Calculated properties

VFe2C (space group Pna21) by DFT-PBEsol => density of electronic states g(E) within roughly 0.4 eV on either side of the Fermi level 0.973 states/eV per atom, spin polarisation in the vicinity of the Fermi level -14.67 %, max. atomic spin moment m_s 0.695 Bohr magnetons, mixing energy relative to V₃C and Fe₃C in the Pnma structure -98.41 meV atom⁻¹
La₂YScO₆ (space group R3, rhombohedral), Ti at the La position (Ti_La) (site 2 of 2), 1/6 substitution by DFT-PBEsol => total magnetization of the cell 1 Bohr magnetons, max. atomic spin moment m_s 0.704 Bohr magnetons
V5Cr (space group P63/mmc), (10-10) surface, 12.8 Å film by HSE12s (remark: doubtful: it includes the strain energy of another functional's geometry) => E_surf 2.9 J/m²
In₄AlN₃P₂ (space group R3m, rhombohedral), C at the N position (C_N) (next to 4 In), 16.7% C doping by DFT-r2SCAN => density of electronic states g(E) within roughly 0.4 eV on either side of the Fermi level 0.134 states/eV per atom
Ti₅Ga₁₁ (space group P4mm, tetragonal), Nb at the Ti position (Nb_Ti) (site 5 of 5), 10% Nb doping by DFT-HSE06 => density of electronic states g(E) within roughly 0.4 eV on either side of the Fermi level 0.257 states/eV per atom
uranium oxysulphide (UOS) (space group P4/nmm, tetragonal), P at the S position (P_S), 1/8 substitution by DFT-r2SCAN => total magnetization of the cell 15 Bohr magnetons, max. atomic spin moment m_s 1.967 Bohr magnetons
CoPt, slab cut parallel to the (101̄0) plane, ~9 Å thick, outermost Pt replaced by Ni by DFT-r2SCAN => density of electronic states g(E) within roughly 0.2 eV on either side of the Fermi level 0.777 states/eV per atom, spin polarisation in the vicinity of the Fermi level -55.83 %, max. atomic spin moment m_s 2.155 Bohr magnetons
W4Mo3CrC8 (space group Amm2), neutral Mo vacancy (site 2 of 3), 32-atom cell by DFT-PBEsol => density of electronic states g(E) within roughly 0.4 eV on either side of the Fermi level 0.292 states/eV per atom
Ga₇AlAs₈ (space group R3, rhombohedral), Ti at the Ga position (Ti_Ga) (site 3 of 3), 1/14 substitution by AM05 => calculated E_LUMO − E_HOMO 0.000 eV
cobalt phosphosulfide (CoPS) (space group P2₁/c, monoclinic) by DFT-PBEsol => min. optical phonon freq. at Γ (imag. as negative) 176.9 cm⁻¹
Cs2K2TeSe (space group Imma) by PET-OMat-S (machine-learned potential) => v_t (polycrystal) 1.172 km s⁻¹, Debye temperature Θ_D from the average sound velocity 109.8 K
Sc₄PN₃ (space group Pm3̄m, cubic) by DFT-r2SCAN => compression modulus 160 GPa
(110) Fr₂NaFeCl₆ surface (space group Fm3̄m, cubic), 11.0 Å thick layer by optPBE-vdW => total magnetic moment per atom 0.5 μB/atom
Sr₂AsCl (space group R3̄m, rhombohedral) by DFT-r2SCAN => volume 31 Å³/atom
magnesium cyanamide (MgCN₂) (space group P6₃/mmc, hexagonal), (112̄0) slab, 4.9 Å thick layer by r2SCAN+rVV10 => E_surf 1.0 J/m²
Zr6SiSb2 (space group P31m), Ta substituting for Zr (12-fold site), 1 in 18 by DFT (LDA) => density of electronic states g(E) within roughly 0.4 eV on either side of the Fermi level 0.743 states/eV per atom
RuCo3 (space group P-6m2), (11-20) surface, 6.4 Å film by DFT-PBEsol => E_vac − E_F 4.5 eV
La₂Rh₂Pd₄B (space group P4/mmm, tetragonal) by EV93 => density of electronic states g(E) within roughly 0.4 eV on either side of the Fermi level 0.213 states/eV per atom
AuAsTe₄ (space group C2/m, monoclinic), neutral Au self-interstitial (Auᵢ), simulation box of 36 atoms by DFT-r2SCAN => maximum atomic displacement in the host lattice 0.639 Å
Sc₅Si₃ (space group P6₃/mcm, hexagonal), In at the Si position (In_Si), 1/12 substitution by r2SCAN+rVV10+SOC (remark: doubtful: it includes the strain energy of another functional's geometry) => substitution energy E_sub 1.2 eV
(001) PdBiAs surface (space group P2₁3, cubic), 12.7 Å thick layer by DFT-r2SCAN => density of electronic states g(E) within roughly 0.2 eV on either side of the Fermi level 0.356 states/eV per atom
(110) Rb₄HfTe₄ surface (space group I4̄2m, tetragonal), 20.9 Å thick layer by DFT-HSE06 => calculated VBM–CBM gap 3.0 eV
NbMoAl6 (space group C2/m), Ta substituting for Nb, 1 in 4 by optB88-vdW => density of electronic states g(E) within roughly 0.4 eV on either side of the Fermi level 0.317 states/eV per atom, spin polarisation in the vicinity of the Fermi level 11.16 %, total magnetization of the cell 2.014 Bohr magnetons, max. atomic spin moment m_s 0.409 Bohr magnetons
bismuth orthosilicate (Bi₄Si₃O₁₂) (space group I4̄3d, cubic) by revTPSS (remark: doubtful: it includes the strain energy of another functional's geometry) => enthalpy of formation -2.0 eV/atom